* cubic Mo3Si (Pm-3n), Cl bound to the Si vacancy, Cl at a site neighboring 12 Mo: r2SCAN closest Cl-Mo contact 2.49 angstrom, off-centre distance of chlorine from the closest ideal silicon site (vacated) 0.44 angstrom